Computed values

| Formula | Symmetry | System | Method | Remark | Result | experiment |
|---|---|---|---|---|---|---|
| MnWO4 | P2/c | - | PBEsol+U | - | maximum site-projected spin moment 4.569 μ_B | ordered moment = 4.42 μB (for Mn) |
| ordered SnSe1.25S0.75 | Cm | ultrathin sheet, 3 layers thick | r2SCAN+D3(BJ)-ATM | - | cleavage energy 0.26 J/m^2 | - |
| ordered W0.5Mo0.5Si2 | P21/m | (010) facet, 4.5 Å slab | PBE | doubtful: it includes the strain energy of another functional's geometry | E_surf 2.30 J/m^2 | - |
| As2 Cr1 V1 | Pmc21 | (010) facet, 18.5 Å slab | LDA | - | vacuum work function 3.65 eV | - |